First-principles data

Within HSE06, HfV2In4 in #139 is found to have a density of states within about 0.2 eV of the Fermi level of 0.359 states/eV per atom.

Within HSE03, RbLiZnF6 in #149 is found to have a density of states within about 0.2 eV of the Fermi level of 0.990 states/eV per atom.

Within PBEsol, V7Cu in #229 is found to have a density of states within about 0.2 eV of the Fermi level of 1.256 states/eV per atom, a shear modulus (Hill average) of 55.74 GPa, a Young's modulus (Hill average) of 152.8 GPa, an elastic constant C11 of 288.2 GPa, an elastic constant C12 of 150.1 GPa and an elastic constant C44 of 48.27 GPa.

α-Ti in P63/mmc (+1.2% biaxial strain in the (10-10) plane) was studied in LDA (VWN), where its density of states within about 0.2 eV of the Fermi level equals 1.246 states/eV per atom and its mean Fermi velocity equals 2.528 10⁵ m/s.

Within revTPSS, Mg2NiAg3 in #166 is found to have a density of states within about 0.2 eV of the Fermi level of 0.447 states/eV per atom.

hexagonal molybdenum phosphide was studied in optB88-vdW, where its density of states within about 0.2 eV of the Fermi level equals 0.421 states/eV per atom, its mean Fermi velocity equals 5.815 10⁵ m/s, its Drude plasma energy (mean over directions) equals 5.287 eV, its Drude plasma energy (in the basal plane) equals 4.997 eV, its Drude plasma energy (along c) equals 5.823 eV and its resistivity times mean free path, ρλ (mean over directions) equals 11.41 10⁻¹⁶ Ω m².

In2Ga3N3Sb2 in R3m was studied in HSE06 (remark: doubtful), where its density of states within about 0.2 eV of the Fermi level equals 0.130 states/eV per atom.

Within r2SCAN+rVV10, Ni3In2Bi in #191 is found to have a density of states within about 0.2 eV of the Fermi level of 0.643 states/eV per atom.